Simulation summary

crystal; space group; system; functional; remark; result
HfC; #225; in tension along [100], other stresses relaxed; r2SCAN; past the first instability in r2SCAN; "true tensile stress (at 10% tensile strain) 28.7 GPa; true tensile stress (at 12.5% tensile strain) 31.4 GPa; true tensile stress (at 15% tensile strain) 33.1 GPa; true tensile stress (at 17.5% tensile strain) 34.0 GPa; true tensile stress (at 20% tensile strain) 34.2 GPa; true tensile stress (at 22.5% tensile strain) 34.1 GPa"
amorphous InGaZnO4 with 6.9 OH per nm²; -; "band of the bend of OH bonded to Ga and In (one mode per cell) at the reacting site before the step O-H* + O-Si(SiCl3)Cl2* → (O)2Si(SiCl3)Cl* + HCl (earlier: Si2Cl6 binds at O-H and loses Cl as HCl; SiCl3 = trichlorosilyl), 1.2 nm² cell"; r2SCAN+rVV10; "not checked against measurements; one small patch, and a learned potential made the glass"; infrared intensity (per cell, field normal to the surface) 1.3 km/mol
beta-Ga2O3; -; defect pair of a Ca atom occupying a Ga lattice site and an interstitial Li atom, charge +1, spin 1/2, on the Ga site with 6 O at a mean 2.00 Å, about C1 symmetry, nucleus: O with 3 Ga at 1.84 to 1.97 Å, 2.78 Å from the atom with the most spin; DD-PBE0 on HSE06 geometries; -; "isotropic ¹⁷O hyperfine coupling a -14.3 MHz; axial ¹⁷O hyperfine coupling b (A∥ = a + 2b) -10.8 MHz; quadrupole coupling eQVzz/h of ¹⁷O 4.28 MHz; net spin on the atom (in its Voronoi cell) 0.059 electrons"
ordered Ga0.125Al0.875N; #8; Pb atom occupying an Al lattice site, an ordered alloy, on the 2a site with 4 N neighbours at a mean 1.90 Å; r2SCAN; -; "Bader charge of the Pb atom (defect charge +1) 1.62 e; Bader charge of the Pb atom (defect charge 0) 1.23 e; Bader charge of the Pb atom (defect charge -1) 0.95 e"
Ga at the Σ5 (001) twist grain boundary in bcc Mo; -; one solute atom per 0.99 nm²; PBEsol; the same calculation in r2SCAN missed its lab check; segregation energy from a substitutional site in bulk Mo (negative if bound) (most stable site) -0.51 eV
the aqueous cleavage of the Y-O bond of YF2(H2O)-OY(OH)2(H2O) (a cluster model of Y2O3) by HF; -; 3 further explicit waters, etchant at 1 mol/L, a path on which the metal first binds the new group; PBE0-D3(BJ)/SMD//B3LYP-D4; "this method missed its lab check; the change with temperature is unreliable; the metal has fewer neighbors than in many solids, so may react far more easily than its film; the metal may hold too few waters; ωB97M-V's barriers on metals are below measured ones; forms with a further bridge, which can be much lower, were left out"; log10 of the Eyring rate per bond in s⁻¹ (80 °C, 1 mol/L of etchant) 9.2
aqueous transformation of the reactants H2O2 and Sc(OH)2(NHScCl2(H2O))(H2O) into the products ScCl2(OOH)(H2O) and Sc(OH)2(NH2)(H2O); -; undissociated molecules at 1 mol/L in pure water, no explicit solvent; ωB97M-V/SMD//B3LYP-D4; checked against only a few measurements; "Gibbs energy of reaction at 25 °C -59.8 kJ/mol; electronic energy of reaction -51.6 kJ/mol"
adsorbate-free TiN(100); -; one impact of a neutral 25 eV H atom, incident along the normal, aimed at a point 0.1 Å from the highest Ti atom, on a line that passes 0.10 Å from Ti 0.2 Å below the top and 0.10 Å from N 2.2 Å below the top, slab at 0 K, depths below the host's highest atom, negative above it; r2SCAN molecular dynamics; "the pseudopotentials make the closest collision's repulsion too high; one trajectory, not a mean; leaves out the loss to the electrons, which may be larger"; "gain in potential energy (at 0.1 fs) -0.68 eV; gain in potential energy (at 1 fs) -1.41 eV; gain in potential energy (at 1.9 fs) -1.50 eV; gain in potential energy (at 2.8 fs) 7.56 eV; gain in potential energy (at 3.5 fs) 24.36 eV; gain in potential energy (at 4.5 fs) 2.05 eV"
SiHI2* on Si-terminated tetragonal MoSi2(112) with I* preadsorbed at 5.6 nm⁻²; -; 1.24 nm² cell; rev-vdW-DF2; "the surface itself rearranges; the layer rearranges into a higher form than its reference, and a lower one may exist; the search may have missed a lower arrangement of the layer"; "shortest bond from adsorbate Si to surface Si 2.39 Å; I-Si bond length within the adsorbate 2.48 Å; Si-H bond length within the adsorbate 1.50 Å"
amorphous In-Ga-Zn oxide (In:Ga:Zn = 2:3:1); -; "Ga atom (bonded to 4 O; 2.40 Å from the defect) at an O vacancy (charge +2; the missing O was bonded to 1 In and 2 Ga; nearest metals Ga at 2.3 Å, Ga at 2.4 Å, In at 2.6 Å, Zn at 2.8 Å and Ga at 3.1 Å)"; LAK on r2SCAN geometries; "such values missed their lab check; a learned potential made the glass; includes a lasting rearrangement of the glass"; quadrupole coupling C_Q of ⁷¹Ga 16.9 MHz
amorphous 10:1:1 indium-gallium-zinc oxide; -; "O atom (bonded to 4 In; 2.84 Å from the defect) at an O vacancy (charge +2; the missing O was bonded to 3 In and 1 Ga; nearest metals Ga at 2.0 Å, In at 2.3 Å, In at 2.4 Å, In at 2.9 Å and In at 3.5 Å)"; r2SCAN; "not checked against measurements; a learned potential made the glass; includes a lasting rearrangement of the glass; without the cell's charged background, about 0.2 eV higher per unit of positive charge; with the core hole its sign may differ"; "initial-state O 1s binding-energy shift (relative to its element's mean in the defect-free film) 0.01 eV; initial-state O 1s binding-energy shift (relative to the same atom without the defect) 0.20 eV"
Rh(acac)(CO)2* → Rh(acac)(CO)* + CO* step on Rh(211) with 5.6 CH3 per 100 Å² preadsorbed; -; 1.78 nm² cell, acac: acetylacetonate; RPBE//rev-vdW-DF2; -; "energy of the transition state relative to the gas-phase reactant 1.24 eV; energy of the transition state less that on the clean surface, both relative to the gas 2.85 eV"